{"formula": "TlFe₃C₄O₁₂", "sg": "No. 5", "xc": "HSE06", "computed band gap [eV]": 0.89}
{"formula": "CaAg2Sn", "sg": "Pmmn", "xc": "r2SCAN", "colour CIELAB (L*)": 84, "colour CIELAB (a*)": 2, "colour CIELAB (b*)": 2, "colour CIELAB (C*)": 3}
{"formula": "SrMn7O12", "sg": "Im-3", "xc": "r2SCAN+U", "net magnetic moment [μB/atom]": 1.35}
{"formula": "Tl₃AtBr₂", "sg": "No. 71", "xc": "r2SCAN shifted to the HSE06 gap + SOC", "computed onset above band gap [eV]": 0.05, "onset of direct absorption at 10 per μm [eV]": 2.51, "direct absorption at 589 nm [per μm]": 3.7, "efficiency of an ideal solar cell 0.5 μm thick by direct absorption [%]": 25.0}
{"formula": "K2PmYS4", "sg": "P2/m", "xc": "r2SCAN+rVV10", "remark": "4f levels left out", "energy above hull [meV/atom]": 3, "density [g/cm³]": 3.48}
{"formula": "Co₄HfSc₃", "sg": "No. 47", "xc": "r2SCAN", "nearest neighbours (Hf–Co) [Å]": 2.68, "nearest neighbours (Sc–Co) [Å]": 2.70}
{"formula": "AuPd₆Sb", "sg": "No. 187", "xc": "r2SCAN", "volume [Å³/atom]": 15.9}
{"formula": "Ti₅Zr", "sg": "No. 189", "xc": "r2SCAN", "bulk modulus [GPa]": 111}
{"formula": "MoNb₂Ti", "sg": "No. 225", "xc": "r2SCAN", "volume [Å³/atom]": 17.1}
{"formula": "Ni₃Ge₂", "sg": "No. 62", "xc": "r2SCAN", "computed band gap [eV]": 0.00}
{"formula": "CrMn₂GeSe₆", "sg": "No. 146", "xc": "r2SCAN", "mean Bader charge (Mn) [e]": 1.18, "mean Bader charge (Cr) [e]": 1.24, "mean Bader charge (Ge) [e]": 0.86, "mean Bader charge (Se) [e]": -0.74}
{"formula": "CuTi₃C", "sg": "No. 63", "xc": "r2SCAN", "volume [Å³/atom]": 13.5}